DFT results

According to r2SCAN-D4//ωB97X-D3(BJ), the dissociative (e,2e) reaction of gas-phase RhCl4 leading to neutral RhCl3 and the Cl⁺ ion (remark: not checked against measurements; a ground state's spin is unsure) has a reaction threshold energy from thermochemistry at 0 K of 15.42 eV.